Computed values

Task: estimate the r2SCANh result for AgHg2BS4 (Pmn21).
Answer: theoretical band-gap energy 1.60 eV

Q: What does Boltzmann equation in PET-MAD, on a structure that the potential relaxed and DFT didn't give for MgCd2Te3 (Cc) (temperature: 300)?
A: The average κL at 300 K (MLIP, BTE) is 3.85 W/(m·K), the κL along the highest-κL direction (BTE, MLIP, 300 K) is 4.41 W/(m·K), the lattice contribution to the thermal conductivity at 300 K, minimized over direction (Boltzmann equation, ML interatomic potential) is 3.30 W/(m·K), the anisotropy factor κ_lat(max)/κ_lat(min) at T = 300 K from the BTE with MLIP force constants is 1.33, the MLIP-BTE average κ_lat at 300 K with no isotope scattering is 3.90 W/(m·K) and the phonon ⟨Γ/ω⟩ at 300 K (MLIP, BTE) is 1.66 %.

Task: estimate the r²SCAN result for Rh3Cu (I4/mmm).
Answer: D_calc 11.67 g/cc, formation energy ΔEcp relative to the most competing phases 30 meV/atom, cohesive energy 5.02 eV/atom and Fermi-level density of states 1.13 per eV per atom

Q: What does r²SCAN give for a scheelite-type lead tungstate(101) slab?
A: The VBM depth below vacuum is 6.24 eV.

Q: What does r2SCAN, with independent particles give for PZT 20/80 (Pb5ZrTi4O15) (Cmm2) (gap: own)?
A: The largest principal value of the long-wavelength refractive index n∞ is 2.48 and the Wemple–DiDomenico oscillator energy is 6.5 eV.

Task: estimate the r²SCAN result for the (201) surface of Hg2Ge2AsP3 (C2).
Answer: VBM depth below vacuum 5.11 eV

Q: What does Boltzmann equation in r2SCAN+rVV10 give for Mg4Te3Se (P-43m) (temperature: 300)?
A: The κl,avg (300 K, phonon BTE, r2SCAN) is 11.03 W/(m·K), the worst-direction phonon thermal conductivity kph at 300 K (Boltzmann transport, r2SCAN) is 11.03 W/(m·K), the κph anisotropy ratio (max/min, 300 K, r2SCAN-BTE) is 1.00, the average frequency-normalised phonon linewidth at 300 K (Boltzmann transport, r2SCAN) is 0.80 % and the coherence fraction κC/(κP + κC) at 300 K from r2SCAN BTE calculations is 1.28 %.

Task: estimate the r2SCAN+rVV10 result for a KLiZnS2(001) slab (I-4m2).
Answer: VBM depth below vacuum 3.09 eV